First-principles data

Q: What does PBEsol with spin–orbit coupling + Landauer transport give for tantalum at the Σ3 (111) coherent twin boundary with a [1-10] tilt axis in fcc iridium (taking the place of iridium atoms, 3.12 solute atoms per square nanometre) (remark: the same calculation in r2SCAN missed its lab check on pure metals' clean boundaries; may not be converged)?
A: The specific resistance added to the clean boundary's is 0.205 fΩ m², the specific resistance is 0.342 fΩ m², the mean electron reflection probability is 38.3 % and the Landauer conductance per area is 1.118 ×10¹⁵ S/m².